## InGaZnO4 in a low-density amorphous state at 5.53 g/cm³, O atom (bonded to 2 In and 1 Zn; 2.84 Å from the defect) at an O vacancy holding two H (charge +2; as one H on metal and a hydroxyl; the missing O was bonded to 1 In, 1 Ga and 1 Zn; nearest metals Zn at 1.9 Å, In at 2.1 Å, Ga at 2.7 Å, Zn at 3.4 Å and Zn at 3.4 Å)
LAK on r2SCAN geometries results
remark: such values missed their lab check; a learned potential made the glass; the sign means little, as η is near 1
¹⁷O quadrupole coupling C_Q (eQV_zz/h): 3.25 MHz

## rutile-phase TiO2 containing 2 Nd in place of Ti and 1 vacant O site per 12 formula units, lowest-energy configuration found, relaxed to zero stress, space group P1, parent rutile axes with a ≤ b
r2SCAN+rVV10 results
remark: not checked against measurements; the rutile cell is partly reconstructed; the rutile cell can't hold a distortion that may lower it
a-axis length: 4.528 Å
unit-cell edge length b: 4.653 Å
cell length c: 3.152 Å
V/Z: 33.04 Å3
largest absolute difference between a cell angle and 90°: 4.1 degrees

## isolated neutral Br–Zr atom pair, lowest-energy state found, classical scattering from the repulsive branch, Br incident on Zr at rest, as a function of laboratory energy
scalar-relativistic r2SCAN results
remark: not checked against measurements
S_n(E = 188 eV): 452 eV Å²
S_n(E = 563 eV): 828 eV Å²
S_n(E = 1876 eV): 1440 eV Å²
S_n(E = 5628 eV): 2280 eV Å²

## the reaction COH* → CO* + H* on Ni/Si-terminated NiSi(010) (axes b < a < c)
optB88-vdW//rev-vdW-DF2 results
remark: not checked against measurements
surface reaction energy ΔE, each adsorbate in its own cell: -0.78 eV

## SiH4 on the clean rutile SnO2(110) surface, non-dissociative adsorption, θ = 0.78 nm⁻²
HSE06-D3//r2SCAN+rVV10 results
remark: not checked against measurements; depends on the slab's thickness; at best metastable, as a reacted form is lower in r2SCAN+rVV10
ΔE_ads (negative means binding): -0.68 eV

## Hf(NEtMe)4 adsorbed on β-Si3N4(0001) with 6.0 F and 6.0 NH per nm², coverage 0.67 per nm², intact
ωB97M-V//r2SCAN+rVV10 results
remark: not checked against measurements
ΔE_ads (negative means binding): -0.83 eV

## the second intermediate in the aqueous cleavage of the Si-N bond of Si(NH2)F2-NH2 (a cluster model of silicon nitride) by water, 3 further explicit waters, in pure water, associative path; at this point: adduct
ωB97M-V/SMD//B3LYP-D4 results
Wiberg bond index of the Si–N bond to the leaving group: 0.70
partial charge on the central Si from IAO population analysis: 1.87 e
q_IAO(leaving N): -1.01 e
Si-O Wiberg bond order (new bond): 0.61

## second transition state in the aqueous oxidation of the Si-Si bond of Si(OH)3-SiH3 (a cluster model of silicon) by HO2⁻, 4 further explicit waters, etchant at 1 mol/L, multistep oxidation; at this point: Si-O forms, Si-Si breaks, O-O breaks and H transfer
B3LYP-D4/C-PCM results
r(Si–Si_leaving): 2.487 Å
magnitude of the imaginary vibrational frequency: 492 1/cm

## gas-phase reaction [InFCl2]2 → 2 InFCl2
ωB97M(2)//PBE0-D3(BJ) results
dissociation enthalpy at 298 K: 197.4 kJ mol⁻¹

## N2O on pristine hexagonal wurtzite ZnO(10-10), non-dissociative adsorption, θ = 0.75 nm⁻²
ωB97M-V//r2SCAN+rVV10 results
ΔE_ads (negative means binding): -0.46 eV

## amorphous InGaZnO_x (In/Ga/Zn molar ratio 2/1/1), O atom (bonded to 1 In, 2 Ga and 1 Zn; 3.93 Å from the defect) at interstitial H (charge -1; as a hydroxyl; nearest metals Ga at 2.4 Å, In at 2.7 Å, In at 2.9 Å, Zn at 2.9 Å and In at 3.1 Å)
HSE06 on r2SCAN geometries results
remark: such values missed their lab check; a learned potential made the glass; the structure isn't a minimum in HSE06; it may ionize in a larger cell; metals trap two of the electrons, and in HSE06 such forms are almost never as stable as charge +1; includes a lasting rearrangement of the glass; the sign means little, as η is near 1
¹⁷O quadrupole coupling C_Q (eQV_zz/h): -4.37 MHz

## neodymium gallate [Pnma]
DD-PBE0 on r2SCAN+rVV10 geometries results
remark: 4f levels left out
computed band gap: 5.97 eV
lab value: band gap = 3.8 eV (single crystal)